Simulation summary

According to B3LYP-D4/C-PCM, the third intermediate in breaking the Si-O bond of the SiO2 model cluster Si(OSiH3)2(OCH3)-OSiH3 with H3PO4 in water (3 further explicit waters, etchant at 1 mol/L, associative path; at this point: adduct) has a Si–O distance to the leaving group of 1.994 angstrom.
At the HSE06-D3(BJ)//r2SCAN+rVV10 level, the etch step (*O)3SiF + H2O(g) → (*O)2SiF(OH) + *OH (H2O breaking the Si-O back bond; biaxially strained by -2%) on α-cristobalite SiO2(101) at a single-silanol coverage of 4.9 groups/nm² (1.57 nm² cell) (remark: not checked against measurements) shows a reactant adsorption energy (negative if bound) of -0.66 eV, an E(product) − E(separated reactants) of 0.04 eV and a relative energy of the product at the best site found (separated reactants as zero) of -0.14 eV.
At the PBEsol ΔSCF on r2SCAN+rVV10 geometries level, a C atom (in C12H30HfN3; bonded to 2 H, N and C; one of 5 alike) of the adsorbed product of the step O-H* + Hf(NEt2)4 → O-Hf(NEt2)3* + HNEt2 on hydroxyl-covered monoclinic HfO2(-111) with OH densities of 2.3 nm⁻² (terminal) and 2.3 nm⁻² (bridging) (coverage 0.76 per nm²) (remark: not checked against measurements; the product may have lower forms) shows a core-level C 1s binding-energy shift (relative to C bonded to 2 H, N and C in gaseous Hf(NEt2)4, a mean over 8 such atoms) of -0.14 eV.
According to DFT (PBEsol), Co50Mo50 (amorphous) (melt-quenched, begun with parallel moments) (remark: a learned potential made the glass) has an approximate fraction of the projected DOS at the Fermi energy on Co atoms of 63 % and an approximate fraction of the projected DOS at the Fermi energy on Mo atoms of 37 %.
According to r2SCAN+rVV10, one boron atom on suspended defect-free monolayer 1H-WS2 (where it lands) (remark: bonds of the sheet break open) has a net spin moment of 1 μB.
At the RPBE//r2SCAN+rVV10 level, the reaction Ga(CH3)3(g) + H* → Ga(CH3)2* + CH4(g) (exchange with a surface group; the two bonds swap partners) at a surface Ge atom next to Si on hydrogen-covered Si(001) with a (2×1) reconstruction (2.36 nm² cell) (remark: not checked against measurements) shows an energy barrier relative to the adsorbed reactants of 0.98 eV, a ΔETS (vs. separated reactants) of 1.25 eV, a back-reaction barrier from the surface-bound products of 1.85 eV and an overall energy barrier including desorption (largest rise from any state to a subsequent one) of 1.25 eV.
At the hybrid DFT (HSE06) level, silicon replacing lanthanum paired with zirconium replacing lanthanum in hexagonal La2O3 (P-3m1, No. 164) (charge +1, spin 1/2, about Cs symmetry, nucleus: La with 7 O at 2.40 to 2.66 Å, 4.01 Å from the atom with the most spin, mean of 2 alike) (remark: hardly checked against measurements for such a metal; this charge is never the stable one; the isotropic part lacks core polarization) shows a smallest-magnitude principal value of the HFC tensor A(¹³⁹La) of 19.1 MHz, a middle eigenvalue of the ¹³⁹La hyperfine interaction tensor (ordered by absolute value) of 19.6 MHz and a principal ¹³⁹La hyperfine coupling of largest magnitude of 22.0 MHz.
At the rev-vdW-DF2 level, the reaction Co(tmeda)Cl2(g) + CH3OH(g) → Co(s) + CH3N(CH3)CHCHN(CH3)CH3(g) + HCHO(g) + H2(g) + 2 HCl(g) (tmeda: tetramethylethylenediamine) (remark: this method missed its lab check, putting depositions too far uphill) shows a reaction energy (electronic) of 2.81 eV, a reaction free energy ΔG(T = 200 °C, pi = 1 bar for each gas) of 0.28 eV, a reaction free energy ΔG(T = 300 °C, pi = 1 bar for each gas) of -0.13 eV and a reaction free energy ΔG(T = 400 °C, pi = 1 bar for each gas) of -0.54 eV.
At the PBE0-D3(BJ)/SMD//B3LYP-D4 level, the aqueous Sn(OH)3-OSn(OH)3 + F⁻ reaction (Sn–O cleavage, SnO2 cluster model) (3 further explicit waters, etchant at 1 mol/L, a path on which the metal first binds the new group) (remark: this method missed its lab check; includes the metal's uptake of water; the metal may hold too few waters; forms with a further bridge, which can be much lower, were left out) shows a relative Gibbs energy of the pre-reactive complex (25 °C, separated reactants as zero) of -58.5 kJ/mol, a G_rel of the Sn–F bond-forming, H-transfer transition state TS1 (25 °C, zero at separated reactants) of -46.6 kJ/mol, a relative free energy of the pre-cleavage intermediate carrying a new non-aqua ligand on the metal (25 °C, sum of isolated reactants set to zero) of -99.2 kJ/mol and a Gibbs free energy of TS2 (Sn–O bond cleavage) relative to the separated reactants at 25 °C of -56.1 kJ/mol.
At the hybrid DFT (HSE06) level, a Ti vacancy in a stack of monoclinic HfO2(010) between TiN(001) electrodes with 7.5 more O per nm² (4.4 Å inside the electrode from interface 1, at a site bonded to 6 N, 9.4×10¹³ per cm²) (remark: one site in one model; only its sign was checked against measurements) shows a ΔΦB,n (> 0 when the effective work function increases) of 0.03 eV.
At the HSE06 on r2SCAN geometries level, a Zn atom (with a share of the trapped electrons; neighbours O at 1.94, 1.98 and 2.02 Å; nearest metal Zn at 2.42 Å; 2.9 Å from the defect) at an O vacancy holding one H (charge -1; as H on metal; the missing O was bonded to 3 In and 2 Zn; nearest metals In at 1.8 Å, Zn at 2.1 Å, In at 2.3 Å, In at 2.8 Å and Zn at 2.9 Å) in In-Zn-O in the amorphous phase (In:Zn at. ratio 1:2) (remark: such values missed their lab check; a learned potential made the glass; it may ionize in a larger cell; metals trap two of the electrons, and in HSE06 such forms are almost never as stable as charge +1) shows a ⁶⁷Zn quadrupole coupling constant (C_Q) of 11.9 MHz and a η (EFG) of 0.27.
According to hybrid DFT (HSE06), Si on Hf's site next to interstitial H in HfSiO4 (I41/amd) (charge +2, spin 1/2, about C1 symmetry, nucleus: O with 1 Si at 1.64 Å and 2 Hf at 2.16 to 2.23 Å, 2.5 Å from the atom with the most spin) has a PAW-sphere p spin population of the atom of 0.107 electrons.
At the r2SCAN+rVV10//rev-vdW-DF2 level, the reaction Ir(EtCp)(cod)* → Ir(cyclo[C(CHCH3)CHCHCHCH])(cod)* + H* on Ir(211) precovered with 7.7 CO per nm² (1.82 nm² cell, cod: 1,5-cyclooctadiene) (remark: the same calculation in rev-vdW-DF2 missed its lab check on clean surfaces' barriers) shows an activation energy from the adsorbed reactant of 0.53 eV.
At the DFT (r2SCAN) level, a Ga atom (bonded to 4 O; 3.51 Å from the defect) at an O vacancy with one H 3.4 Å away (charge +1; as H on metal; the missing O was bonded to 1 In and 3 Ga; the metals nearest to the vacant site are Ga at 1.8 Å, Ga at 2.0 Å, Ga at 2.2 Å, In at 2.7 Å and Ga at 3.3 Å) in In-Ga-O in the amorphous phase (In:Ga at. ratio 1:2) (remark: such values missed their lab check; a learned potential made the glass; the sign means little, as η is near 1) shows a C_Q(⁷¹Ga) of -9.7 MHz and a η (EFG) of 0.93.
At the DFT (r2SCAN) level, an O atom (bonded to 2 Ga and 1 Zn at 1.83 to 1.99 Å) (the higher in coupling of 2 such) in Ga-Zn-O in the amorphous phase (Ga:Zn at. ratio 2:1) (defect-free, quenched sample 4) (remark: such values missed their lab check; a learned potential made the glass) shows a C_Q(¹⁷O) of 5.58 MHz and a η (EFG) of 0.84.
According to ωB97M-V/SMD//B3LYP-D4, the aqueous cleavage of the Ge-O bond of GeH2(GeH3)-OH (a cluster model of germanium) by acid hydrolysis with H3O⁺ (3 further explicit waters, etchant at 1 mol/L, associative path) (remark: this method missed its lab check; rough, as its top isn't a saddle) has a Gibbs free energy barrier at 25 °C (largest rise from the reactants or any preceding minimum) of 28.1 kJ/mol, a log10(k_Eyring/s⁻¹) per bond at 25 °C with 1 mol/L etchant of 7.9 and an Eyring log(k2/M⁻¹ s⁻¹) per bond at 25 °C and infinite dilution of 7.9.